First-principles data

## tetragonal TaBe₁₂ (space group I4/mmm, no. 139), +4.5% biaxial strain in the (100) plane, other dimensions held
CHGNet 0.3.0 (machine-learned potential) results
energy relative to the unstrained cell: 23.15 meV/atom
mean in-plane stress, positive in tension: 8.726 GPa